DFT results

optB88-vdW gives SnMoSe$_{2}$Te$_{2}$ [P$\bar{6}$m2] an electronic density of states near the Fermi level (within about 0.2 eV) of 0.369 states/eV per atom.

DFT (PBE) predicts that fcc titanium (+3% biaxial strain in the (110) plane, other dimensions held) has an electronic density of states near the Fermi level (within about 0.2 eV) of 1.845 states/eV per atom, a Fermi velocity averaged over the Fermi surface of 3.125 10⁵ m/s, an elastic strain energy of 18.66 meV per atom and a mean in-plane normal stress in the tension-positive convention of 6.717 GPa.